Calculated properties

| compound | symmetry | case | functional | remark | result |
|---|---|---|---|---|---|
| bilayer of a-HfO2 on top of a-In2O3 | - | In atom (bonded to 5 O at 2.03 to 2.50 Å; 2.4 Å from the defect's centre; 3.1 Å into the amorphous In2O3 from the interface) at an O vacancy (charge 0; 1.3 Å into the amorphous In2O3 from the interface) in a stack | r²SCAN ΔSCF on HSE06 geometries | atoms' shifts narrowly missed their lab check; one small model of the interface | ΔEB(In 3d) relative to the same atom in the defect-free system 0.01 eV |
| amorphous gallium zinc oxide with an atomic Ga:Zn ratio of 1:5 | - | Zn atom (bonded to 4 O; to 5 O without the defect; 2.23 Å from the defect) at an O vacancy (charge +2; the missing O was bonded to 4 Zn; nearest metals Zn at 2.0 Å, Zn at 2.2 Å, Zn at 2.6 Å, Zn at 2.9 Å and Zn at 3.3 Å) | r2SCAN meta-GGA | such values missed their lab check; a learned potential made the glass | ⁶⁷Zn quadrupolar coupling constant C_Q 10.3 MHz; EFG asymmetry parameter η 0.69 |
| gaseous P(OMe)3 | - | name: trimethoxyphosphine | binary-encounter-Bethe (BEB) theory on Hartree-Fock orbitals with an ωB97M-V threshold | this method missed its lab check | total electron-impact ionization cross section at the peak 15.2 Å² |
| β-Ga2O3 | C2/m | Fe on Ga's site next to Li on Ga's site, charge 0, spin 5/2, on the Ga site with 4 O at a mean 1.84 Å and the Ga site with 6 O at a mean 2.00 Å, about C1 symmetry, nucleus: O with 2 Ga at 1.83 to 1.98 Å and 1 Fe at 1.94 Å, 1.94 Å from the atom with the most spin | DD-PBE0 on HSE06 geometries | - | ¹⁷O hyperfine coupling (Axx + Ayy + Azz)/3 -12.9 MHz; anisotropic part b of the ¹⁷O hyperfine interaction (A∥ = a_iso + 2b) -1.90 MHz; eQV_zz/h at the ¹⁷O nucleus 5.15 MHz; ∫(ρ↑ − ρ↓) dV over the atom's Voronoi cell 0.115 electrons |
| amorphous indium zinc oxide with an atomic In:Zn ratio of 1:2 | - | O atom (bonded to 2 In and 2 Zn at 2.02 to 2.08 Å), quenched, defect-free, sample ID 6 | LAK on r²SCAN geometries | such values missed their lab check; a learned potential made the glass | ¹⁷O NMR quadrupolar coupling parameter C_Q 2.23 MHz |
| CoF2 adsorbed on Co/Si-terminated CoSi2(110) | - | - | detailed balance with unit sticking on RPBE//rev-vdW-DF2 | the same calculation in rev-vdW-DF2 missed its lab check on binding energies; some starts fell apart, so it may be short-lived | log₁₀ of the desorption rate coefficient in s⁻¹ at 200 °C -0.8; log₁₀ of the desorption rate coefficient in s⁻¹ at 300 °C 2.3; log₁₀ of the desorption rate coefficient in s⁻¹ at 400 °C 4.5 |
| migration of rhenium in the plane of the coincidence interface between Ir(111) and the Ti-terminated (111) face of TiN | - | lattices matched 16:13 by surface cells, in-plane rotation 13.9°, TiN lattice strained to fit by 0.8% and 0.8% | r2SCAN meta-GGA | this method missed its lab check; an idealized interface; metastable, as the host can rebuild around the defect; not relaxed in its magnetic state | energy of the Re_Ir–V_Ir pair relative to the most stable Re state there 1.24 eV |
| SiCl2I(ads) → SiCl2(ads) + I(ads) on NiSi(010) (Ni/Si termination, b < a < c) | - | - | optB88-vdW//rev-vdW-DF2 | not checked against measurements | energy change of the surface reaction, each species adsorbed on its own -0.72 eV |
| 3C-gallium phosphide | - | In_i center, in the lowest-energy configuration along its migration path | r2SCAN meta-GGA | a rival form or path lies close; not checked against measurements | lowest principal value of the elastic dipole tensor for q = +1, EF = E_VBM (positive = expansive) 16.5 eV; median eigenvalue of Pij for q = +1 and EF = Ev (positive = lattice expansion) 17.3 eV; largest principal elastic dipole component, q = +1, Fermi level referenced to and set at the VBM (positive sign for lattice dilation) 17.3 eV |
| O/Ta(110) with 6.5 O atoms nm⁻² adsorbed on the originally clean surface | - | reaction O(g) → O(surface), 0.92 nm^2 surface supercell | rev-vdW-DF2//r²SCAN+rVV10 | r2SCAN+rVV10 missed its lab check | mean ΔE_rxn from zero up to this coverage -8.10 eV |
| β-silicon nitride | P6_3/m | Hf_Si-C_Si complex, charge +1, spin 1/2, about C1 symmetry, nucleus: Si with 4 N at 1.73 Å, 1.73 Å from the atom with the most spin | HSE06 hybrid DFT | - | ∫(ρ↑ − ρ↓) dV over the atom's Voronoi cell 0.008 electrons; net s-electron spin within the atom's projector augmented-wave sphere -0.003 electrons; site-projected net spin of p character (PAW sphere) -0.006 electrons; d-orbital spin population in the atom's PAW sphere 0.009 electrons |
| thermal ALD of CoAl on Al/Co-terminated CoAl(110) from Co(tmeda)Cl2, then Al(N(CH3)2)3, then H2 | - | doses: 10 Pa for 2 s then 100 Pa for 10 s then 100 Pa for 10 s, with 5 s purges, tmeda: tetramethylethylenediamine | a mean-field microkinetic model on rev-vdW-DF2 (worse than guessing on published processes) | this model missed its lab check; the model has no sink for the precursor's carbon, so any that stays limits growth; growth; the co-reactant alone keeps depositing its own metal | net Al atom uptake per ALD cycle at 400 °C 3.0 atoms/nm²; net Co atom uptake per ALD cycle at 400 °C 2.8 atoms/nm² |